| Formula | System | Method | Remark | Energy relative to AbA BcB stacking [meV per unit cell] |
|---|---|---|---|---|
| a bilayer of WSSe (Se-W-S from the bottom) on WSSe (S-W-Se from the bottom) midway between AbA BcB and AbA CaC stacking | at -4% biaxial strain, sites lettered from the bottom, anions in capitals | HSE06-D3(BJ) on r2SCAN+rVV10 geometries | not checked against measurements; sensitive to the layer spacing, which this method didn't relax | 22.66 |